Computed values

With HSE06 + one-dimensional multiphonon theory, we obtain for a native Zr interstitial in m-zirconium dioxide (overall spin moment 0 μB when the defect charge is +2, 1 μB when it is +1) (remark: a lower electronic state was found; near or past the s-wave limit, so it only shows fast capture; such values missed their lab check badly, and real capture can be far faster) a direct multiphonon-emission cross section for conduction-band electron capture at 300 K, q = +2 of 5.9e-14 cm², a direct multiphonon-emission cross section for conduction-band electron capture at 150 K, q = +2 of 7.4e-14 cm², a direct multiphonon-emission cross section for conduction-band electron capture at 450 K, q = +2 of 6.2e-14 cm², a nonradiative electron capture coefficient at 300 K, direct multiphonon emission, for a center initially in charge state +2 of 3.9e-07 cm³/s and a local Arrhenius activation energy of the electron-capture cross-section σn at about 300 K, trap charge +2 before capture of 0.00 eV.

With r2SCAN + one-dimensional multiphonon theory with HSE06 coupling, we obtain for O-site C complexed with Hf-site La in monoclinic hafnia (P2_1/c) (O site in a shell of 3 Hf, mean radius 2.08 Å, charge states +1 and 0 with net moments of 2 μB and 1 μB respectively, the 0 state being metastable) (remark: it has rearranged away from the named sites; one charge is never the lowest (negative U); the host also self-traps holes; from an extrapolated curve; such values missed their lab check badly, and real capture can be far faster) a direct multiphonon hole capture cross-section at 300 K, charge state 0 of 2.7e-18 cm².